First-principles data

At the r²SCAN on r²SCAN+rVV10 geometries level, an O atom (in O3Ru; bonded to Ru, and to 2 Ni of the surface) of reacted RuO4 (split into O3Ru (on Ni and Si) and O (on Si)) on clean NiSi(010) (Pnma setting, b the shortest axis) (coverage 0.89 per nm²) (remark: the thin slab distorts; the surface is metastable, as it has a lower form; other products may be lower) shows a Bader charge of O (ground state) of -0.82 e, a Bader charge of O (with the core hole, counting its charge) of -0.65 e and an adsorbate's gain of Bader electrons with the core hole (which overstates the charge transfer) of 0.89.
At the DD-PBE0 level, F_O in a-InGaZnO<sub>4</sub> (cooling rate 3 K/ps) (at an O site originally bonded to Ga at 1.88 Å, Zn at 2.02 Å, Zn at 2.10 Å, In at 2.29 Å, Fermi level at the conduction band minimum, against ½F2 and ½O2) (remark: a learned potential made the glass; not checked against measurements; one site in one model; the ion has left its site, so it's more like an interstitial near a neutral vacancy) shows a formation energy (charge -1) of 0.21 eV.
At the r²SCAN+rVV10 level, a defect-free Al–O bond near the amorphous Al<sub>2</sub>O<sub>3</sub>/bixbyite In<sub>2</sub>O<sub>3</sub>(001) heterointerface (2.0 Å into the amorphous Al2O3 from interface 2, total charge 0, reaction: Al-O + H2 → Al-H + H-O) (remark: one path at one site in one model; may include a change elsewhere in the stack; an end point may not be fully relaxed; not checked against measurements) shows a reverse barrier of 0.56 eV.
According to ωB97M-V/SMD//B3LYP-D4, the aqueous cleavage of the Al-O bond of [Al(OH)3-OSi(OH)3]⁻ (a cluster model of a silicate of Al) by HF with H3O⁺ (3 further explicit waters, etchant at 1 mol/L, its parts already together, a path on which the metal first binds the new group) (remark: this method missed its lab check; the metal has fewer neighbors than in many solids, so may react far more easily than its film; the metal may hold too few waters; ωB97M-V's barriers on metals are below measured ones; forms with a further bridge, which can be much lower, were left out) has a gas-phase electronic part of the Gibbs energy barrier at 25 °C of 26.7 kJ/mol, a continuum solvation part of the Gibbs energy barrier at 25 °C of 2.8 kJ/mol, a zero-point part of the Gibbs energy barrier at 25 °C of 3.7 kJ/mol, a thermal enthalpy part of the Gibbs energy barrier at 25 °C of -5.5 kJ/mol and an entropic (-TΔS) part of the Gibbs energy barrier at 25 °C of 12.8 kJ/mol.
According to transition-state theory on optB88-vdW//r²SCAN+rVV10, MoF6 adsorbed on W(110), with half a layer of O in threefold hollows (2×1) (1.13 nm² cell) (remark: not checked against measurements; includes a rearrangement of the surface) has a Arrhenius activation energy of molecular desorption (250 °C) of 1.24 eV, a log10 of the rate constant of molecular desorption in s⁻¹ (150 °C) of 2.2, a log10 of the rate constant of molecular desorption in s⁻¹ (250 °C) of 5.0, a log10 of the rate constant of molecular desorption in s⁻¹ (350 °C) of 6.9 and a log10 of the rate constant of molecular desorption in s⁻¹ (450 °C) of 8.3.
At the HISS level, a-In-Ga-O (In:Ga = 1:1) containing an O_i defect (at a site where it rests at charge 0 as a peroxide ion, with O bonded to Ga at 1.95 Å, and O bonded to Ga at 1.92 Å, Ga at 1.96 Å) (remark: a learned potential made the glass; not checked against measurements, and a related check on crystals missed; one site in one model) shows a transition level below conduction band (0/-2) of 1.33 eV and a transition level above valence band (0/-2) of 2.39 eV.
According to r²SCAN+rVV10, tetrakis(dimethylamido)molybdenum adsorbed on methylated a-SiO<sub>2</sub> (SiOCH model) with 2.8 Si-CH<sub>3</sub> and 1.4 OH per nm² (1.45 nm² cell) (remark: not checked against measurements; one patch of a glass that a learned potential made; the slab may have a lower form) has a molecular adsorption energy (negative if bound) of -0.93 eV.
At the rev-vdW-DF2//r²SCAN+rVV10 level, the etch reaction CuI(s) + pyridine(g) → CuI(py)(g) (py = pyridine) of bulk CuI crystal (F-43m) (remark: only r2SCAN+rVV10 has a lab check's verdict) shows an overall reaction energy per atom removed of 0.36 eV.
At the HSE06 on r²SCAN+rVV10 geometries level, Y substituting for Hf paired with an O vacancy at the 180° domain wall on (100) in polar orthorhombic (Pca2₁) HfO<sub>2</sub> (with the tetragonal pattern reversed and the polar layers in register, charge +1, defect at (0, 0, 0) and (-0.25, -0.25, 0.25) of the non-polar parent's cell, 3-fold O site, one defect per 51 Å² of wall) (remark: not checked against measurements; uncorrected for its images' field, which can attract the wall) shows a size of its energy difference between the two domains of 0.001 eV.
According to PBE0-D3(BJ), the gas-phase reaction InBr3(thf) → InBr3 + THF (thf: tetrahydrofuran) has a In-O distance to the leaving ligand in the reactant of 2.241 Å, a total Wiberg-Mayer bond order to the leaving ligand of 0.30, a relaxed force constant of the bond that breaks of 88 N/m, a Bader charge on the leaving ligand in the reactant of 0.08 e and an electronic dissociation energy to unrelaxed fragments of 119 kJ/mol.
According to rev-vdW-DF2, Co/Si-terminated CoSi(100) with one Si atom in the outermost plane replaced by B (remark: this method missed its lab check on pure metals; the clean slab may be magnetic) has a substitution energy (B taken from gaseous BH3 minus 3/2 H2, Si returned to solid Si) of 0.28 eV.
At the rev-vdW-DF2 level, Si<sub>2</sub>* → 2 Si* on the Al-terminated (110) surface of Al<sub>3</sub>Ta (remark: not checked against measurements) shows a reaction energy (each species adsorbed separately) of 0.72 eV.
At the HSE06 level, a Ga atom (bonded to 4 O at 1.83 to 1.85 Å; 5.4 Å into the β-Ga2O3 from the interface) in a stack of amorphous SiO<sub>2</sub> layer on beta-Ga<sub>2</sub>O<sub>3</sub>(010) (remark: one small model of the interface) shows an intrinsic-atomic-orbital (IAO) charge of Ga (ground state) of 1.15 e.
At the HSE06 level, the hydrogen-strontium pair (H<sub>i</sub>–Sr<sub>Hf</sub>) in monoclinic HfO<sub>2</sub> (P2<sub>1</sub>/c) (net spin 1 μB at charge 0 and 0 μB at charge -1) (remark: one charge is never the lowest (negative U); from an extrapolated curve; such barriers missed their lab check, and real ones can be far lower) shows a Marcus capture barrier (electron capture at charge 0) of 1.92 eV.
At the HSE06 (partly with r²SCAN force constants) + T-matrix and Boltzmann transport level, Ge on C's site in C (Fd-3m) (neutral, 1e20 defects/cm³) (remark: the same calculation in r2SCAN missed its lab check) shows a lattice thermal conductivity at 200 K of 1030 W/(m K), a lattice thermal conductivity at 400 K of 556 W/(m K) and a lattice thermal conductivity at 600 K of 482 W/(m K).
According to HSE06 (partly with r²SCAN force constants) + T-matrix and Boltzmann transport, lithium on a lattice site in diamond cubic Si (charge -1, 2 unpaired electrons, no free-carrier scattering) (remark: the same calculation in r2SCAN missed its lab check on dopants that give free carriers; leaves out scattering by the defect's spin or reorientation; rough, as it's largely extrapolated to long waves; rough, as its electronic state depends on the k-points; rough, as an atom is too loosely held to be harmonic) has a lattice thermal conductivity at 300 K (1e21 defects/cm³) of 8.98 W/(m K).
According to r²SCAN+rVV10, a free-standing (101) film of 2 cation layers cut from tetragonal (P42/nmc) Hf0.5Zr0.5O2 (indexed on a 3.6 × 3.6 × 5.2 Å cell, Hf and Zr in alternate planes, with 4 H2O taken up on each face per 45 Å² cell) (remark: not checked against measurements) has a mean bond length of OH bound to 3 cations (at the surface) of 2.37 Å, a mean Bader charge of OH bound to 3 cations (at the surface) of -0.71 e, a mean bond length of H2O bound to 1 cation (at the surface) of 2.48 Å and a mean Bader charge of H2O bound to 1 cation (at the surface) of -0.02 e.
According to ωB97X-D3(BJ), the transition state of the gas-phase oxidative addition Pt(acac)2 + Si2H6 → Pt(SiH3)2(acac)2 (singlet path; acac: acetylacetonate) has a magnitude of the imaginary frequency of 298 cm-1 and a total Hirshfeld charge on the first reactant's atoms of 0.19 e.
At the PBE0-D3(BJ)//ωB97X-D3(BJ) level, the Br-loss channel forming CrO<sub>2</sub>Br⁻ in DEA to gaseous CrO<sub>2</sub>Br<sub>2</sub> (remark: not checked against measurements; the double hybrid and the other functionals disagree) shows a thermochemical threshold energy at 0 K of -1.20 eV.
According to rev-vdW-DF2, the decomposition of adsorbed Rh(CH<sub>3</sub>C(CH<sub>2</sub>)CH<sub>3</sub>)(PF<sub>3</sub>)<sub>2</sub> to adsorbed Rh(PF<sub>3</sub>)<sub>2</sub> and CH<sub>3</sub>C(CH<sub>2</sub>)CH<sub>3</sub> species on the Al/Rh-terminated (110) surface of RhAl (remark: this method missed its lab check; a bond is so stretched that an adsorbate may be little more than its pieces; no saddle was found on the path) has an energy of the proposed path's top above the adsorbed reactant of 0.00 eV.
At the CCSD(T)//ωB97X-D3(BJ) level, the electron-attachment-induced fragmentation of vapor-phase WOBr₄ into WBr₄⁻ and neutral O (remark: not checked against measurements; a large triples correction) shows a thermochemical threshold energy at 0 K of 3.58 eV.
According to r²SCAN with HSE06 band edges, a palladium substitutional on indium in bixbyite In<sub>2</sub>O<sub>3</sub> (Ia-3) (on the 8a site with 6 O neighbours at a mean 2.18 Å, in the growth that favours it most, with chemical potentials relative to the elements of -0.08 eV for Pd and -2.98 eV for In) (remark: not checked against measurements) has a formation energy with Fermi level at valence band top (charge +1) of -1.47 eV and a formation energy with Fermi level in mid gap of -0.17 eV.
According to RPBE-D3(0) on r²SCAN+rVV10 geometries, one Br atom on free-standing monolayer h-BN with a four-atom hole (one N and its three neighbours) whose 6 rim atoms are replaced by O (where it lands) has a net spin moment of 1 μB.
According to RPBE, Ta at the coincidence-site-lattice interface Ru(0001)/β-Si<sub>3</sub>N<sub>4</sub>(0001) (one solute atom per 1.58 nm², matched at 25:3 surface cells, rotated by 30°, Si3N4 strained by 2.6% and 2.6%) (remark: not checked against measurements; an idealized interface, with no sites tried inside the Si3N4) has a segregation energy from a substitutional site in bulk Ru (negative if bound) (most stable site) of -1.06 eV.
According to harmonic transition-state theory on r²SCAN+rVV10//rev-vdW-DF2, the β-Mo<sub>2</sub>N(001) surface reaction Mo(NH<sub>2</sub>)F(ad) + H(ad) → Mo(NH<sub>2</sub>)(ad) + HF(ad) (Mo/N termination) (remark: the same calculation in rev-vdW-DF2 missed its lab check on barriers; the saddle is only one stage's, and another may be higher; DFT didn't follow the whole path) has a log10 of the forward rate constant in s⁻¹ (200 °C, per site at unit coverages) of -12.2, a log10 of the forward rate constant in s⁻¹ (300 °C, per site at unit coverages) of -7.5, a log10 of the forward rate constant in s⁻¹ (400 °C, per site at unit coverages) of -4.3 and a log10 of the backward rate constant in s⁻¹ (300 °C, per site at unit coverages) of 11.8.
At the scalar-relativistic r²SCAN level, a single gas-phase pair of neutral Cl and Ca atoms (lowest electronic state found, relative to the separate atoms) (remark: not checked against measurements) shows an interaction energy (1 Å apart) of 83.78 eV, an interaction energy (1.1 Å apart) of 55.72 eV, an interaction energy (1.2 Å apart) of 38.48 eV, an interaction energy (1.3 Å apart) of 26.69 eV, an interaction energy (1.4 Å apart) of 17.43 eV and an interaction energy (1.5 Å apart) of 10.72 eV.
At the ωB97M-V/C-PCM//B3LYP-D4 level, the aqueous cleavage of the Si-Si bond of Si(OSiH3)(SiH3)(OH)-SiH3 (a cluster model of silicon with oxygen) by OH⁻ (3 further explicit waters, etchant at 1 mol/L, associative path) (remark: this method missed its lab check; the change with temperature is unreliable) shows a log10 of the Eyring rate per bond in s⁻¹ (80 °C, 1 mol/L of etchant) of 5.6.
According to PBEsol, Ca-doped antipolar orthorhombic Pbca Hf<sub>0.5</sub>Zr<sub>0.5</sub>O<sub>2</sub> with 6.25% Ca on the cation sites and 3.12% charge-compensating O vacancies on the O sites (stress-free, one quasi-random Hf15Zr15Ca2O62 cell) (remark: not checked against measurements) has a shortest edge of the pseudocubic cell of 5.007 Å, a middle edge of the pseudocubic cell of 5.098 Å and a longest edge of the pseudocubic cell of 5.249 Å.
According to transition-state theory on rev-vdW-DF2//r²SCAN+rVV10, the reaction [C4H9S]* + Mo(PhEt)2 → [C4H9S]Mo(PhEt)* + PhEt (Mo(PhEt)2 = bis(ethylbenzene)molybdenum) at a full inhibitor layer of butanethiol (bound by BuSH → C4H9S* + ½ H2; 5.9 per nm²) on bare Mo(110) surface (1.54 nm² cell, gas at 10 Pa) (remark: not checked against measurements; from a constrained structure, not a true saddle; its electronic state is in doubt; with estimated vibrations) has a log10 of the rate constant of the reaction from the adsorbed state in s⁻¹ (250 °C) of -66.0.
According to B2GP-PLYP-D3(BJ)//ωB97X-D3(BJ), NHCl⁺ formation from gas-phase NH<sub>2</sub>Cl (e⁻ + NH<sub>2</sub>Cl → NHCl⁺ + H + 2e⁻) (remark: not checked against measurements; a ground state's spin is unsure) has a thermochemical threshold energy at 0 K of 14.22 eV.
According to harmonic transition-state theory on r²SCAN+rVV10//rev-vdW-DF2, the reaction Ti(C6H6)2* → Ti(cyclo[CCHCHCHCHCH])(C6H6)* + H* on Si-terminated C54-TiSi2(111) precovered with 15.4 Si per nm² (1.82 nm² cell) (remark: the same calculation in rev-vdW-DF2 missed its lab check on clean surfaces' barriers; the barrier may be too high, as the path starts above the reactants' lowest state; the layer is metastable; the barrier may be too low, as DFT didn't follow the whole path) has a log10 of the reaction probability per collision from the gas (300 °C) of 0.0.
According to LAK on r²SCAN geometries, Te-substituted 3C-SiC (F-43m) at a doping level of 3.0×10²¹ atoms/cm³ (6.25% of Si lattice positions) (periodic array of neutral dopants, at the undoped r2SCAN lattice, no spin-orbit coupling) (remark: not checked against measurements) has a Fermi level above the conduction band edge (undoped host with as many electrons in rigid bands) of 1.380 eV and a density of states at the Fermi level (undoped host with as many electrons in rigid bands) of 8.2e+21 per eV per cm³.